- Cs2PdHgCl6 [I4/mmm], (100) surface, 11.1 Å film: HSE03 electron affinity 4.4 eV
- CaPdCuZn(11-20) surface [R3m, no. 160], 8.5 Å thick film: HSE06 work function 3.7 eV
- bismuth pyrotitanate(110) surface [C2/m, no. 12], 11.2 Å thick film: HSE06 ionization potential 6.9 eV
- Ce2N2Se(10-11) surface [P-3m1, no. 164], 15.1 Å thick film: HSE06 mean distance to the nearest neighbour 2.347 Å, distance between the film's outermost nuclei 13.88 Å, shortest distance between two atoms 2.025 Å
- TiV2(110) surface [I4/mmm, no. 139], 10.7 Å thick film: r2SCAN density of states within about 0.2 eV of the Fermi level 1.507 states/eV per atom
- molybdenum ditelluride, isolated sheet: HSE12+SOC calculated widest gap near the Fermi level 1.576 eV, calculated gap between filled and empty levels 1.576 eV
- Si2Te, neutral Si-site vacancy (next to 4 Si) in a sheet, 24-atom supercell, Si-rich conditions: r²SCAN+SOC (remark: doubtful: it includes the strain energy of another functional's geometry) defect formation energy 2.6 eV
- SrGd2O4 [Fd-3m, no. 227], neutral Gd-site vacancy, 28-atom supercell, elemental reference states: r2SCAN defect formation energy 13.0 eV
- In5AlAs2Sb4 [P1, no. 1], neutral In-site vacancy (site 1 of 5), 36-atom supercell, elemental reference states: r2SCAN (remark: doubtful) defect formation energy 3.3 eV
- Y2Sc3GaN6 [C2/m, no. 12], neutral Sc-site vacancy (site 2 of 2), 36-atom supercell, elemental reference states: r²SCAN+D3(BJ) (remark: doubtful: it includes the strain energy of another functional's geometry) defect formation energy 9.9 eV
- Ga2SeS [P2/m, no. 10], isolated sheet, number of layers: 1: HSE06+D3(BJ) ionization potential 6.5 eV
- Li2BaCd2Ge2 [R-3m, no. 166]: PET-MAD-S 1.6 (machine-learned potential) energy of formation -0.5 eV per atom
- Cs2AgAuCl2Br4 [I4/mmm], (100) surface, 3.8 Å film: r2SCAN ionization potential 6.3 eV
- MnPdP [P31m, no. 157], neutral P-site vacancy (9-fold site), 27-atom supercell, elemental reference states: SevenNet-l3i5 (machine-learned potential) defect formation energy 2.2 eV
- Cu3AsS4 [P-43m, no. 215], Fe incorporated on the As sublattice, 1 out of 4: PBEsol+DMFT largest lasting moment of a d shell in the paramagnet 2.999 μB, largest instantaneous moment of a d shell 3.163 μB
- AgCu4 [P4/mmm], (110) surface, 7.6 Å film: LDA work function 4.9 eV
- Ta2AuAl, (110)-cut slab, thickness of about 8 Å, with substitution of the outermost Al by Sn: PBEsol mean distance to the nearest neighbour 2.748 Å, height between the outermost atoms 7.007 Å, distance from a replaced site to the nearest atom of the rest of the film 2.928 Å
- TiMo3S7Se [Pm, no. 6], neutral S-on-Mo antisite defect (next to 5 S and 1 Se), 24-atom host supercell: r²SCAN+D3(BJ) mean outward shift of the defect site's first shell of neighbours 0.045 Å, largest shift of a host atom 0.221 Å
- Ti4Fe3Pd [P4/mmm, no. 123], neutral Ti-on-Fe antisite defect (site 2 of 3), 32-atom supercell, elemental reference states: PBEsol defect formation energy 0.8 eV
- CsEuF3 [Pm-3m], La substituting for Eu, 1 in 8: HSE06 (remark: doubtful: it includes the strain energy of another functional's geometry) substitution energy 1.3 eV
- NaGeSb [P63mc], Sn substituting for Sb, 1 in 8: r2SCAN lattice constant a 4.076 Å, lattice constant c 11.52 Å, mean distance from the doped site to its 3 nearest neighbours 2.699 Å, change in volume per atom -0.650 %
- Al3GaGe4Se4 [Pm]: DD-RSH-CAM calculated band gap 1.5 eV
- Y8SiBi3Te4 [R-3m], neutral Y vacancy (next to 3 Bi and 3 Te), 32-atom cell: PBEsol density of states within about 0.4 eV of the Fermi level 0.281 states/eV per atom
- NiAg2Cu2Al5 [Cm, no. 8]: PBEsol+DMFT calculated band gap 0.0 eV
- manganese selenide [R-3m, no. 166], neutral Mn-site vacancy (7-fold site), 24-atom host supercell: MS1 (remark: not the ground state) spin polarisation near the Fermi level 27.42 %, net spin moment of the cell 49.85 μB, largest spin moment on one atom 4.279 μB
- HfAg3 [P4/nmm, no. 129]: PBEsol calculated band gap 0.0 eV
- HfCrAlC [P-6m2, no. 187], neutral interstitial Al, 32-atom supercell, elemental reference states: PBEsol defect formation energy 1.3 eV
- Ca5Bi3 [P6_3/mcm, no. 193], Cd incorporated on the Bi sublattice, 1 out of 12: BEEF-vdW (remark: doubtful: it includes the strain energy of another functional's geometry) substitution energy 1.6 eV
- PbGe2Br6, neutral Br vacancy (next to 2 Ge and 1 Pb) in a sheet, 27-atom cell: HISS calculated widest gap near the Fermi level 1.895 eV, largest spin moment on one atom 0.183 μB
- HfTiGe [P31m, no. 157], neutral Ge-site vacancy (next to 3 Hf and 6 Ti), 27-atom host supercell: r2SCAN mean outward shift of the defect site's first shell of neighbours -0.162 Å, largest shift of a host atom 0.375 Å
- KLiCu2Cl4 [I222, no. 23]: HSE06 energy of formation -1.3 eV per atom
- FeCr2Se4 [C2/m, no. 12]: PBEsol+DMFT largest lasting moment of a d shell in the paramagnet 3.046 μB, largest instantaneous moment of a d shell 3.331 μB